Calculated properties

We ran r²SCAN with HSE06's shift on amorphous In–Ge–Te–Se (13 at.% In, 10 at.% Ge, 16 at.% Te and 61 at.% Se) (remark: a learned potential made the glass) and found that its refractive index at 1550 nm is 3.014.
When amorphous LaHfSiOx (La:Hf:Si = 46:36:18) is calculated with r²SCAN+rVV10 (remark: a learned potential made the glass), the mean Born charge (Hf) is 4.66 e, the mean Born charge (La) is 4.12 e, the mean Born charge (O) is -2.36 e and the mean Born charge (Si) is 3.31 e.
When amorphous Zn69Sn24Al7 oxide is calculated with r²SCAN+rVV10 (remark: a learned potential made the glass), the Cahill-Pohl minimum thermal conductivity at 300 K is 0.98 W/(m K), the Cahill-Pohl minimum thermal conductivity at high temperature is 1.1 W/(m K), the longitudinal speed of sound is 5.23 km/s and the transverse speed of sound is 2.64 km/s.
We ran r²SCAN with HSE06's shift on amorphous Ge39Sb28Se20Te13 (remark: a learned potential made the glass) and found that its refractive index at 1550 nm is 4.767.
We ran r2SCAN on a C-for-O substitution (C_O) in amorphous YO (atomic ratio Y:O = 40:60) (mean value for the sites sampled) (remark: the same calculation in HSE06 failed its lab check; a learned potential made the glass) and found that its transition level above valence band (0/-2) is 2.75 eV and its transition level above valence band (+1/-2) is 2.72 eV.
When amorphous Ge–Sb–Te–Se (16 at.% Ge, 13 at.% Sb, 42 at.% Te and 29 at.% Se) is calculated with r²SCAN+rVV10 (remark: a learned potential made the glass), the density is 5.161 g/cm³, the Young's modulus is 17.747 GPa, the mean coordination is 2.517, the mean bond length is 2.627 Å and the formation energy is -0.054 eV/atom.
We ran HSE06 on a vanadium-for-Zr substitution in amorphous ZrSiO (atomic ratio Zr:Si:O = 16.7:16.7:66.7) (remark: this method failed its lab check; a learned potential made the glass) and found that its standard deviation over sites of the transition level above valence band (+1/0) is 0.40 eV, its standard deviation over sites of the transition level above valence band (0/-1) is 0.36 eV and its standard deviation over sites of the transition level above valence band (-1/-2) is 0.48 eV.
When a Ce-for-W substitution (Ce_W) in amorphous WO (atomic ratio W:O = 25:75) (mean value for the sites sampled) is calculated with HSE06 (remark: this method missed its lab check; a learned potential made the glass; only 3 of 6 sites gave a value), the vertical level above valence band (charge -1 to -2) is 3.12 eV and the vertical level below conduction band (charge -1 to -2) is 0.73 eV.
When amorphous SiLaZrPOx (Si:La:Zr:P = 70:13:10:7) is calculated with r²SCAN+rVV10 (remark: a learned potential made the glass), the harmonic heat capacity (500 K) is 0.741 J/(g K) and the harmonic heat capacity (600 K) is 0.784 J/(g K).
We ran r²SCAN+rVV10 on amorphous Si91O9 at 2.335 g/cm³ (remark: a learned potential made the glass) and found that its harmonic heat capacity (500 K) is 0.839 J/(g K) and its harmonic heat capacity (600 K) is 0.863 J/(g K).
We ran r2SCAN on amorphous Ni51Ta24Zr14P11 (remark: a learned potential made the glass) and found that its Kubo-Greenwood resistivity at 300 K is 193 μΩ cm.
When amorphous As20Te53S27 is calculated with r²SCAN+rVV10 (remark: a learned potential made the glass), the mean Born charge (As) is 2.28 e, the mean Born charge (S) is -1.89 e and the mean Born charge (Te) is 0.08 e.
When a F-for-O substitution (F_O) in amorphous SiNO (atomic ratio Si:N:O = 36.4:18.2:45.5) is calculated with HSE06 (remark: this method missed its lab check in oxides; a learned potential made the glass; HSE06 spreads holes too much in silica; only 3 of 6 sites gave a value; often inside a band), the standard deviation over sites of the vertical level above valence band (charge 0 to -1) is 0.32 eV.
We ran r²SCAN+rVV10 on amorphous tin germanium oxide (Ge/(Sn+Ge) = 0.28) (remark: a learned potential made the glass) and found that its density is 5.843 g/cm³, its Young's modulus is 111.482 GPa, its mean coordination of the cations is 5.430, its mean bond length is 2.001 Å and its formation energy is -1.701 eV/atom.
When amorphous Al49Zr20K17B14 oxide is calculated with r²SCAN with HSE06's shift (remark: a learned potential made the glass), the calculated Tauc gap is 5.637 eV and the refractive index at 633 nm is 1.697.
When amorphous hafnium titanium oxide (Ti/(Hf+Ti) = 0.4) is calculated with r²SCAN+rVV10 (remark: a learned potential made the glass), the mean Born charge (Hf) is 5.23 e, the mean Born charge (O) is -2.54 e and the mean Born charge (Ti) is 4.86 e.